DFT results

compound & symmetry & system & functional & remark & result \\
\hline
interstitial O in non-crystalline In-Ga oxide of metal ratio In:Ga = 1:2 & - & site of a peroxide dumbbell at defect charge 0, one O lying 1.95 Å from Ga and 2.20 Å from In, its partner 2.02 Å from Ga and 2.17 Å from In, Fermi level at EC, half of one O2 molecule as reference & HSE & a learned potential made the glass; not checked against measurements, and a related check on crystals missed; a single hole may be bound too weakly; one site in one model & E_form, charge state -1 -0.40 eV \\
LaPt5 intermetallic & P6/mmm & r2SCAN-relaxed structure & LAK + Boltzmann transport with a constant mean free path & the same calculation in r2SCAN missed its lab check; so anisotropic that a polycrystal's value can lie far from the mean & weak-field ordinary Hall coefficient at 295 K with the magnetic field along the a axis 0.130 ×10⁻¹⁰ m³/C; initial slope dρ_H/dB of the ordinary Hall resistivity at 295 K for B ∥ c (negative if electron-like) 3.07 ×10⁻¹⁰ m³/C; direction-averaged initial slope dρ_H/dB of the ordinary Hall resistivity at 295 K (negative if electron-like) 1.11 ×10⁻¹⁰ m³/C \\
Ti-substituted ZrO2 with the tetragonal P42/nmc structure and an Ti cation fraction of 37.5% & - & σ = 0, single SQS configuration, Zr20Ti12O64 & HSE & not checked against measurements; the tetragonal cell is distorted, and is tetragonal only on average & ε∞ (mean) 5.04 \\
monoclinic HfO2 & P21/c & Nb on Hf's site next to interstitial H, charge 0, C1 symmetry, local vibrational mode: the 3rd highest of 3 & PBEsol at r2SCAN's lattice & - & harmonic frequency 940 1/cm \\